Calculated properties

LaIr3Ni2 (P6/mmm) / r2SCAN+rVV10 / density of states within about 0.2 eV of the Fermi level: 0.815 states/eV per atom
Ga3Al3N5As (P3m1, trigonal) / rSCAN (remark: doubtful: it includes the strain energy of another functional's geometry) / formation energy: -0.82 eV/atom
Ba2CuPdGe6 (Amm2, orthorhombic) / MACE-MPA-0 (machine-learned potential) / volume: 22.3 Å³/atom
SnGeSi4 (P3m1, trigonal) / r2SCAN+rVV10 (remark: doubtful: the gap is so narrow that the bands may be inverted) / electron effective mass: 0.27 m_e
rhombohedral perovskite potassium niobium oxide, +1.5% uniaxial strain along [1-100], other dimensions held / GGA-PBEsol / lowest optical phonon at the zone centre (negative if imaginary): 163.9 cm⁻¹
Sc3GaC (P63/mmc, hexagonal) / r2SCAN+D3(BJ) / density of states within about 0.2 eV of the Fermi level: 0.274 states/eV per atom
KCuAgBiCl6 (R3, rhombohedral) / PET-OMAD-S (machine-learned potential) / volume: 28.3 Å³/atom
TiNi2Si2 (P4/mbm, tetragonal) / r2SCAN meta-GGA / density: 6.103 g/cm³ / mean distance to the nearest neighbour: 2.414 Å / lattice constant a: 6.848 Å / lattice constant c: 2.570 Å / mean distance from the Ti site to its 14 nearest neighbours: 2.784 Å
SrCoO6Cl (P312, trigonal) / GGA-PBEsol / formation energy: -0.87 eV/atom
Zr4Si2CN (P-3m1, trigonal) / HSE06 hybrid DFT / lowest optical phonon at the zone centre (negative if imaginary): 88.34 cm⁻¹
SiGe9 (I-4m2, tetragonal), -1.6% uniaxial strain along [110] / Tersoff (force field) / lowest optical phonon at the zone centre (negative if imaginary): 81.12 cm⁻¹
K2NaInF6 (Fm-3m, cubic) / PET-MAD-S 1.6 (machine-learned potential) / formation energy: -3.02 eV/atom
ZrFe4Co (R3m) / EAM (force field) / transverse speed of sound in a polycrystal: 3.204 km/s / elastic Debye temperature: 458.6 K
double perovskite LiLa2TaO6 / mBJ / computed band gap: 4.48 eV
Ta3W2V (P4/mmm, tetragonal) / vdW-DF3-opt1 / density of states within about 0.2 eV of the Fermi level: 1.015 states/eV per atom
AlB2N3 (P3m1, trigonal), -0.5% uniaxial strain along [11-20] / M06-2X / computed smallest direct gap: 8.736 eV